DFT results

| Formula | Symmetry | Case | Theory | Remark | Calculated energy band gap [eV] |
|---|---|---|---|---|---|
| CrMnAs2 | Pmn2_1 | under biaxial strain of +0.5% in the (100) plane | HSEsol | doubtful: it relaxed to a cell whose proportions differ from the given one's by over 8% | 0.00 |